TiN [Fm-3m, no. 225], unsupported (110) film with a thickness of 1.8 nm, made, 12 monolayers by r2SCAN (remark: magnetic here, unlike the bulk, perhaps spuriously; functionals differ widely on its moments) → density of states at the Fermi level 0.450 states/(eV atom)
CuAl [C2/m, no. 12], random substitution of copper by aluminum, 12.0 defects per 100 lattice sites, i.e. 24% of the Cu sublattice by r2SCAN on PBEsol geometries → density of states at the Fermi level 0.26 states/(eV atom)
TaP [I4_1md, no. 109], freestanding nanowire (growth direction [110], diameter 0.92 nm), Ta10P10 per period, 20 atoms in total by RPBE on rescaled r2SCAN geometries → density of states at the Fermi level 0.463 states/(eV atom)
RhAl [Pm-3m, no. 221], unsupported (111) film with a thickness of 1.12 nm, made, 13 atomic planes, top and bottom surfaces terminated by aluminum by PBEsol on rescaled r2SCAN geometries → density of states at the Fermi level 0.469 states/(eV atom)
Ta [Im-3m], free-standing 1.4 nm thick (110) film, 6 atomic layers by RPBE on rescaled r2SCAN geometries → density of states at the Fermi level 1.31 states/(eV atom)
NiAl [Pm-3m], free-standing 0.47 nm diameter [110] nanowire, 6 atoms per repeat, as Al3Ni3 by RPBE on rescaled r2SCAN geometries (remark: functionals differ widely on its moments; its moments gain little, and may vanish with more k-points) → density of states at the Fermi level 0.778 states/(eV atom)
NiSi2 [Fm-3m, no. 225], freestanding nanowire (growth direction [100], diameter 1.66 nm), Ni30Si60 per period, 90 atoms in total by RPBE on rescaled r2SCAN geometries → density of states at the Fermi level 0.416 states/(eV atom)
TiC [Fm-3m, no. 225], random substitution of titanium by silicon, 5.8 defects per 100 lattice sites, i.e. 12% of the Ti sublattice by LDA on PBEsol geometries → density of states at the Fermi level 0.15 states/(eV atom)
Nb [Im-3m], free-standing 1.34 nm diameter [110] nanowire, 36 atoms per repeat by RPBE on rescaled r2SCAN geometries (remark: functionals differ widely on its moments) → density of states at the Fermi level 1.51 states/(eV atom)
RuSi [Pm-3m, no. 221], unsupported (111) film with a thickness of 1.09 nm, made, 13 atomic planes, top and bottom surfaces terminated by silicon by PBEsol + non-self-consistent spin-orbit coupling on rescaled r2SCAN geometries → density of states at the Fermi level 0.188 states/(eV atom)
Al3Sc [Pm-3m, no. 221], unsupported (100) film with a thickness of 0.61 nm, made, ordered array of 6 fluorine adatoms per nm² on the upper face of 3 atomic layers ending in aluminum on both sides by r2SCAN → Fermi-level DOS normalized per conductor atom 0.452 states/(eV atom)
W2N [I4_1/amd, no. 141], random substitution of tungsten by silicon, 12.0 defects per 100 lattice sites, i.e. 18% of the W sublattice by PBEsol (remark: many defects may have changed form on relaxing; not fully relaxed) → density of states at the Fermi level 0.41 states/(eV atom)
Ir [Fm-3m], free-standing 0.77 nm thick (100) film, 4 atomic layers by PBEsol + non-self-consistent spin-orbit coupling on rescaled r2SCAN geometries → density of states at the Fermi level 1.45 states/(eV atom)
TaAs [I4_1md, no. 109], unsupported (112) film with a thickness of 1.12 nm, made, Ta-terminated upper face, dissimilar lower face, 10 atomic layers by r2SCAN (remark: magnetic here, unlike the bulk, perhaps spuriously; functionals differ widely on its moments) → density of states at the Fermi level 0.227 states/(eV atom)
MoP [P-6m2], free-standing 3.98 nm thick (0001) film, 25 atomic layers, both faces Mo-terminated by PBEsol + non-self-consistent spin-orbit coupling on rescaled r2SCAN geometries → density of states at the Fermi level 0.478 states/(eV atom)
W [Im-3m, no. 229], randomly located boron interstitial defects (B_i), N_defects/N_sites = 12.0/100 by r2SCAN on PBEsol geometries → density of states at the Fermi level 0.46 states/(eV atom)
MoSi2 [I4/mmm, no. 139], chemical (antisite) disorder, LRO parameter 0.90, ordered = 1, random = 0 by LDA on PBEsol geometries (remark: run without spin, though such a defect may be magnetic) → density of states at the Fermi level 0.25 states/(eV atom), energy per atom relative to the perfect crystal 0.157 eV per atom
Ru [P6_3/mmc, no. 194], randomly located nitrogen interstitial defects (N_i), N_defects/N_sites = 3.1/100 by PBEsol → density of states at the Fermi level 0.82 states/(eV atom)
CoAl [Pm-3m, no. 221], unsupported (100) film with a thickness of 1.84 nm, made, 13 atomic planes, top and bottom surfaces terminated by aluminum by r2SCAN on rescaled PBEsol geometries → density of states at the Fermi level 0.299 states/(eV atom)
RuAl [Pm-3m, no. 221], unsupported (111) film with a thickness of 3.01 nm, made, 35 atomic planes, top and bottom surfaces terminated by aluminum by PBEsol + non-self-consistent spin-orbit coupling on rescaled r2SCAN geometries → density of states at the Fermi level 0.832 states/(eV atom)
RhSi [Pnma, no. 62], random vacancies on the Rh sublattice, 6.0 defects per 100 lattice sites, i.e. 12% of the Rh sublattice by r2SCAN on PBEsol geometries → density of states at the Fermi level 0.29 states/(eV atom)
Mo [Im-3m, no. 229], randomly located nitrogen interstitial defects (N_i), N_defects/N_sites = 12.0/100 by PBEsol → density of states at the Fermi level 0.70 states/(eV atom)
Al [Fm-3m], free-standing 1.15 nm thick (111) film, 5 atomic layers, with 7.3 O atoms/nm² adsorbed in an ordered layer on the top face by r2SCAN → Fermi-level DOS normalized per conductor atom 0.364 states/(eV atom)
IrAl [Pm-3m, no. 221], random substitution of aluminum by iridium, 6.1 defects per 100 lattice sites, i.e. 12% of the Al sublattice by LDA on PBEsol geometries (remark: a cell changed shape, which a film might not allow) → density of states at the Fermi level 0.35 states/(eV atom)
Cu [Fm-3m, no. 225], unsupported (110) film with a thickness of 2.28 nm, made, 18 monolayers by r2SCAN → density of states at the Fermi level 0.284 states/(eV atom)
TiSi2 [Fddd], free-standing 0.79 nm diameter [001] nanowire, with a the shortest axis and c the longest, 30 atoms per repeat, as Ti10Si20 by r2SCAN (remark: partly reconstructed from the ideal cut) → smearing-broadened DOS(E_F) for an in-gap Fermi level 0.106 states/(eV atom)
HfSi2 [Cmcm], randomly placed Si atoms on Hf sites, 5.9 per 100 lattice sites, or 18% of the Hf sites by PBEsol (remark: many defects may have changed form on relaxing) → density of states at the Fermi level 0.23 states/(eV atom)
ZrN [Fm-3m, no. 225], random substitution of zirconium by silicon, 2.9 defects per 100 lattice sites, i.e. 6% of the Zr sublattice by LDA on PBEsol geometries → density of states at the Fermi level 0.32 states/(eV atom)
Au [Fm-3m], free-standing 1.86 nm thick (100) film, 9 atomic layers by r2SCAN → density of states at the Fermi level 0.268 states/(eV atom)
TaN [Fm-3m, no. 225], random substitution of tantalum by silicon, 12.0 defects per 100 lattice sites, i.e. 24% of the Ta sublattice by PBEsol (remark: the perfect host distorts too; many defects may have changed form on relaxing) → density of states at the Fermi level 0.26 states/(eV atom)
Al3Lu [Pm-3m, no. 221], chemical (antisite) disorder, LRO parameter 0.74, ordered = 1, random = 0 by PBEsol → density of states at the Fermi level 0.43 states/(eV atom), energy per atom relative to the perfect crystal 0.140 eV per atom
NiSi [Pnma, no. 62], random vacancies on the Si sublattice, 12.0 defects per 100 lattice sites, i.e. 24% of the Si sublattice by LDA on PBEsol geometries (remark: the lattice partly rebuilt itself on relaxing; a cell changed shape, which a film might not allow) → density of states at the Fermi level 0.38 states/(eV atom)